Computed values

Calculations on Li$_{4}$TlSbO$_{6}$ [C2, #5] with DFT-HSE06 yield a calculated minimum direct band gap of 3.83 eV, a calculated electronic band gap E$_{g}$ with SOC included of 3.64 eV and a calculated min. direct gap (incl. SOC) of 3.81 eV.
Calculations on K$_{2}$CaMnI$_{6}$ (potassium calcium manganese iodide) [R-3, #148] with DFT-HSE06 yield a calculated minimum direct band gap of 4.29 eV and a calculated electronic band gap E$_{g}$ with SOC included of 4.05 eV.
With DFT-HSE06, we obtain for LiAuCm$_{4}$O$_{8}$ [Cmmm, #65] a calculated minimum direct band gap of 3.18 eV and a calculated electronic band gap E$_{g}$ with SOC included of 2.46 eV.
Calculations on C14H16B2F4N4 [P21/c] with DFT-HSE06 yield a calculated minimum direct band gap of 2.52 eV and a calculated electronic band gap E$_{g}$ with SOC included of 2.45 eV.
With r²SCAN+rVV10, we obtain for Y$_{5}$CoTe$_{4}$ (yttrium cobalt telluride) [I4/m, #87] a calculated minimum direct band gap of 0.33 eV and a calculated electronic band gap E$_{g}$ with SOC included of 0.24 eV.
With DFT-HSE06, we obtain for Ce$_{5}$Hf$_{2}$O$_{12}$ (cerium hafnium oxide) [C2/m, #12] a calculated minimum direct band gap of 0.21 eV.
With DFT-HSE06, we obtain for Cs2MnO4 [Cc] a calculated minimum direct band gap of 2.11 eV.
With DFT-HSE06, we obtain for Na$_{2}$SnIr$_{2}$S$_{6}$ (sodium tin iridium sulfide) [C2/m, #12] a calculated minimum direct band gap of 2.81 eV, a calculated electronic band gap E$_{g}$ with SOC included of 2.61 eV and a calculated min. direct gap (incl. SOC) of 2.71 eV.